## ordered Mg₃PSb₀.₅As₀.₅ in C2/m
GGA-PBEsol results
cell volume per atom: 23.4 Å3/atom

## Fe-Pt-Ni compound FePtNi₆ in Fm-3m
EAM (force field) results
cell volume per atom: 11.1 Å3/atom